honeycomb Na₂IrO₃, ε_biax = -4.5% in the (001) plane, all other strains zero / GGA-PBE (remark: doubtful) / strain energy Es: 38.44 meV atom⁻¹
orthorhombic NbZr₂Ta₅Si₄ (space group Cmm2) / GGA-PBEsol / electronic DOS in a window of about ±0.4 eV centered on the Fermi energy: 0.597 states/eV per atom